According to hybrid DFT (HSE06), Nb-site Ta (site 1 of 2) in a sheet of Nb<sub>2</sub>Se<sub>3</sub> (1 in 14) (remark: doubtful: the cells may differ in a second way, such as a distortion that only some of them made, so their differences needn't come from the stated change) has a density of states N(E) averaged over approximately E<sub>F</sub> ± 0.4 eV of 0.266 states/eV per atom.
At the r²SCAN+D3(BJ) level, a two-dimensional crystal of NbTeI<sub>3</sub> (space group #13) (1 layer) shows a CBM depth below vacuum of 4.5 eV.